Calculated properties

- fourth transition state in the aqueous cleavage of the Si-N bond of Si(NH2)3-NH2 (a cluster model of silicon nitride) by H3PO4 with H3O⁺, 3 further explicit waters, etchant at 1 mol/L, its parts already together, associative path; at this point: 2 H transfers: ωB97M-V/SMD//B3LYP-D4 Si-N Wiberg bond order (bond to the leaving group) 0.62, intrinsic atomic orbital charge on the central Si 1.73 e, intrinsic atomic orbital charge on the leaving N -0.93 e
- 4H-SiC in P63mc, Au on Si's site, on the hexagonal site of Si, net spin 1 μB at charge -2 and 0 μB at charge -3: HSE06 (remark: such barriers missed their lab check, and real ones can be far lower) classical capture barrier from the configuration-coordinate curves (electron capture at charge -2) 0.05 eV, Marcus capture barrier (electron capture at charge -2) 0.05 eV
- a-Si$_{3}$N$_{4}$ surface bearing 4.3 NH$_{2}$ groups and 4.3 NH groups per nm², reaction N-[C6H12BO2]* + MoO2Cl2 → N-MoOCl2(O[C6H12BO2])* at a full inhibitor layer of pinacolborane (bound by HBpin + H* → BC6H12O2* + H2; 1.7 per nm²), less one molecule per cell,, lateral cell area 1.16 nm², under 10 Pa of gas: transition-state theory on rev-vdW-DF2//r2SCAN+rVV10 (remark: not checked against measurements; its edge-sharing tetrahedra may be unusually reactive; one patch of a glass that a learned potential made; the slab has a lower form; with estimated vibrations) log10 of the rate constant of the reaction from the adsorbed state in s⁻¹ (400 °C) -3.5
- SiGe (F-43m) with C on 3.7% of the Si sites (8.7×10²⁰ cm⁻³), ordered alloy, periodic array of neutral dopants, at the undoped r2SCAN lattice, no spin-orbit coupling: LAK on r2SCAN geometries (remark: not checked against measurements) band velocity relative to the undoped band's (corrected for the array's band folding, conduction band, at the level that one electron per dopant would reach) 0.89, spectral weight kept by the unfolded band (conduction band, at the level that one electron per dopant would reach) 87 %, share of the band on C (conduction band, at the level that one electron per dopant would reach) 5.4 %, share of the band on the replaced atom before doping (conduction band, at the level that one electron per dopant would reach) 1.7 %
- OSiO/Ru(10$\bar{1}$5) adsorption system: optB88-vdW//rev-vdW-DF2 (remark: the same calculation in rev-vdW-DF2 missed its lab check) formation energy (against H2O(g), SiH4(g) and H2(g)) -3.35 eV
- S-adsorbed Ni(100) (θ = 4.2 S/nm², initially adsorbate-free surface), 0.96 nm² surface cell: rev-vdW-DF2//r2SCAN+rVV10 (remark: its electronic state is in doubt; r2SCAN+rVV10 missed its lab check on level shifts) work function 5.38 eV, change in work function from the unmodified surface 0.19 eV
- the gas-phase dissociative electron attachment e⁻ + ZnMe(OSiH3) → Zn(OSiH3) + CH3⁻: PBE0-D3(BJ)//ωB97X-D3(BJ) (remark: not checked against measurements) thermochemical threshold energy at 0 K 3.26 eV
- clean Mo(110), Hf atom (bonded to 4 O, and to Mo of the surface) of intact adsorbed Hf(OMe)4, θ = 0.89 nm⁻²: RPBE ΔSCF on r2SCAN+rVV10 geometries (remark: its lab check passed, but had no case like this; its calibration, in a metal, may not carry over; less sure for a transition metal in a compound) core-level Hf 4f7/2 binding energy (from the Fermi level, calibrated to one measured line) 15.07 eV